Calculated properties

We ran r²SCAN on Sr(HF)2(HF2)F [No. 64] and found that its mass per unit volume is 3.15 g/cm^3, its ΔE vs. competing phases is 10 meV atom⁻¹ and its cohesive energy of the solid is 4.01 eV atom⁻¹. When BeCdSi2As4 [No. 7] is calculated with r2SCAN+rVV10, the mass per unit volume is 4.68 g/cm^3, the ΔE vs. competing phases is 34 meV atom⁻¹ and the cohesive energy of the solid is 3.59 eV atom⁻¹. We ran r2SCAN+rVV10 on CsZnIn2Sb3 [No. 131] and found that its mass per unit volume is 5.36 g/cm^3, its ΔE vs. competing phases is 17 meV atom⁻¹ and its cohesive energy of the solid is 2.63 eV atom⁻¹. When RbSH [No. 129] is calculated with r2SCAN+rVV10, the mass per unit volume is 2.89 g/cm^3, the ΔE vs. competing phases is 26 meV atom⁻¹ and the cohesive energy of the solid is 2.98 eV atom⁻¹. When SrNi2 [No. 129] is calculated with GGA-PBE, the mass per unit volume is 5.43 g/cm^3, the ΔE vs. competing phases is 125 meV atom⁻¹, the cohesive energy of the solid is 3.61 eV atom⁻¹ and the electronic density of states at the Fermi level N(E_F) is 1.57 per eV per atom. When Ti2InB2 [No. 194] is calculated with r2SCAN+rVV10, the mass per unit volume is 6.02 g/cm^3, the cohesive energy of the solid is 5.83 eV atom⁻¹ and the electronic density of states at the Fermi level N(E_F) is 0.294 per eV per atom. We ran r²SCAN on PbBiInSe3 [No. 156] and found that its mass per unit volume is 7.29 g/cm^3, its ΔE vs. competing phases is 80 meV atom⁻¹ and its cohesive energy of the solid is 3.02 eV atom⁻¹. When Ag4PbSI4 [No. 156] is calculated with r²SCAN, the mass per unit volume is 5.76 g/cm^3, the ΔE vs. competing phases is 33 meV atom⁻¹ and the cohesive energy of the solid is 2.58 eV atom⁻¹. We ran r2SCAN+U on Li2SrMnF6 [R3] and found that its mass per unit volume is 3.93 g/cm^3 and its ΔE vs. competing phases is 57 meV atom⁻¹. When beta-CuSe is calculated with r2SCAN+rVV10, the mass per unit volume is 6.12 g/cm^3, the cohesive energy of the solid is 3.59 eV atom⁻¹ and the electronic density of states at the Fermi level N(E_F) is 0.30 per eV per atom. Experiment gives CuSe (P63/mmc) a cohesive energy of 603 kJ/mol (heats of formation). Experiment gives CuSe (klockmannite (α), P63/mmc) a density of 5.99 g/cm³. We ran r²SCAN on Zr3Ga [No. 82] and found that its mass per unit volume is 6.66 g/cm^3, its cohesive energy of the solid is 5.34 eV atom⁻¹ and its electronic density of states at the Fermi level N(E_F) is 0.971 per eV per atom. We ran r2SCAN+rVV10 on Na2RuONCl5 [No. 31] and found that its mass per unit volume is 2.72 g/cm^3 and its cohesive energy of the solid is 3.58 eV atom⁻¹. We ran r²SCAN on Tc5Si3 [No. 140] and found that its mass per unit volume is 8.97 g/cm^3, its ΔE vs. competing phases is 24 meV atom⁻¹, its cohesive energy of the solid is 6.09 eV atom⁻¹ and its electronic density of states at the Fermi level N(E_F) is 0.82 per eV per atom. As measured, Tc5Si3 (phase not stated) has a density of 8.968 g/cm³ (X-ray). When RbSnBr3 [R3c] is calculated with r2SCAN+rVV10, the mass per unit volume is 4.01 g/cm^3, the ΔE vs. competing phases is 37 meV atom⁻¹ and the cohesive energy of the solid is 3.05 eV atom⁻¹. When Sc6Rh30Ge19 [No. 147] is calculated with r²SCAN, the mass per unit volume is 9.33 g/cm^3, the ΔE vs. competing phases is 13 meV atom⁻¹, the cohesive energy of the solid is 5.47 eV atom⁻¹ and the electronic density of states at the Fermi level N(E_F) is 0.34 per eV per atom. When Y2ThRh9H3 [No. 164] is calculated with r²SCAN, the mass per unit volume is 10.88 g/cm^3, the ΔE vs. competing phases is 25 meV atom⁻¹, the cohesive energy of the solid is 5.23 eV atom⁻¹ and the electronic density of states at the Fermi level N(E_F) is 0.61 per eV per atom.